| Crystal | System | Theory | Remark | Result |
|---|---|---|---|---|
| first intermediate in the aqueous oxidation of the In-Sb bond of InCl2(H2O)-SbH2 (a cluster model of InSb) by H2O2 | 3 further explicit waters, etchant at 1 mol/L, multistep oxidation; at this point: with the bond whole and no new group other than water on the metal after the oxidant has split | B3LYP-D4/C-PCM | - | In–Sb(leaving group) distance 2.804 Å |
| TS3 for In–Sb cleavage by HF in the InSb cluster model InCl₂(H₂O)-SbH₂ in aqueous solution | 3 further explicit waters, etchant at 1 mol/L, a path on which the metal first binds the new group; at this point: In-Sb breaks | B3LYP-D4/C-PCM | the vibrations don't confirm a saddle | In–Sb(leaving group) distance 3.935 Å; magnitude of the imaginary vibrational frequency 20 cm^-1 |
| second saddle point along the reaction coordinate for In–Sb cleavage by OH⁻ in water (InSb modeled as an InCl₂(H₂O)-SbH₂ cluster) | 3 further explicit waters, etchant at 1 mol/L, hydrolysis; at this point: H transfer | B3LYP-D4/C-PCM | - | In–Sb(leaving group) distance 4.512 Å; magnitude of the imaginary vibrational frequency 1275 cm^-1 |
| the first transition state in the aqueous cleavage of the In-Sb bond of InCl2(H2O)-SbH2 (a cluster model of InSb) by H3PO4 | 3 further explicit waters, etchant at 1 mol/L, a path on which the metal first binds the new group; at this point: In-O forms | B3LYP-D4/C-PCM | - | In–Sb(leaving group) distance 2.784 Å; magnitude of the imaginary vibrational frequency 34 cm^-1; forming In–O bond distance 2.660 Å; angle θ between the incipient bond and the bond to the leaving group (LG) 85 deg |
| the first transition state in the aqueous cleavage of the In-Sb bond of In(OH)2(H2O)-SbH2 (a cluster model of InSb) by acid hydrolysis with H3O⁺ | 3 further explicit waters, etchant at 1 mol/L, hydrolysis; at this point: 3 H transfers | B3LYP-D4/C-PCM | - | In–Sb(leaving group) distance 2.768 Å; magnitude of the imaginary vibrational frequency 915 cm^-1 |
| the intermediate in the aqueous cleavage of the In-Sb bond of InCl2(H2O)-SbH2 (a cluster model of InSb) by acid hydrolysis with H3O⁺ | 3 further explicit waters, etchant at 1 mol/L, hydrolysis; at this point: with the bond whole and no new group other than water on the metal | B3LYP-D4/C-PCM | - | In–Sb(leaving group) distance 2.929 Å |